Simulation summary

With r2SCAN, we obtain for a random solid solution of Mo₁.₅V₁.₅B₂ (space group No. 127) an alloy mixing energy E_mix of -32.2 meV atom⁻¹, a regular-solution interaction parameter of -0.215 eV per shared site, a mass density of 7.58 g/cc and a relative excess volume V^E/V_Vegard of 0.5 %.
Calculations on Au on Hf's site in monoclinic HfO2 (space group P21/c) with HSE06 yield a photoluminescence linewidth at room temperature for recombination of a valence-band hole with the defect in charge state -2 of 0.73 eV.